Simulation summary

Task: estimate the DFT-LDA result for CaBiAsO6 (P312) (remark: doubtful: it includes the strain energy of another functional's geometry).
Answer: mixing enthalpy with respect to P-31m CaBi<sub>2</sub>O<sub>6</sub> and P-31m CaAs<sub>2</sub>O<sub>6</sub> 30.28 meV atom⁻¹